ScTi7Ni4 (Cm), far pair by HSE06 (remark: doubtful: it includes the strain energy of another functional's geometry) => pair interaction energy (negative = attractive) -0.183 eV
Al4GaB7P12 (Cm, no. 8), two dopants in close proximity by PET-MAD-S 1.6 (machine-learned potential) => pair interaction energy (negative = attractive) -0.474 eV
MnIr5Sn6 (P-62m, no. 189), two dopants in close proximity by HSE06 (remark: doubtful: it includes the strain energy of another functional's geometry) => pair interaction energy (negative = attractive) 0.257 eV
Rb2I2Cl11F (Cm, no. 8), two solute atoms far from each other by PBEsol (remark: doubtful: the cells may differ in a second way, such as a distortion that only some of them made, so their differences needn't come from the stated change) => pair interaction energy (negative = attractive) -0.019 eV
Sc7SnO12 (P1, no. 1), two dopants in close proximity by PBEsol (remark: doubtful: the reference from which the result counts may be unsound) => pair interaction energy (negative = attractive) -0.984 eV
Y3Ag3Al7Ge (Cm, no. 8), two dopants in close proximity by HSE06 (remark: doubtful: it includes the strain energy of another functional's geometry) => pair interaction energy (negative = attractive) 0.019 eV
Sr2Cu7AgAs4 (C2/m, no. 12), two dopants in close proximity by SOGGA11 (remark: doubtful: it includes the strain energy of another functional's geometry) => pair interaction energy (negative = attractive) 0.014 eV
Zn8CdSe9 (P1, no. 1), two solute atoms far from each other by Stillinger-Weber (force field) => pair interaction energy (negative = attractive) -0.011 eV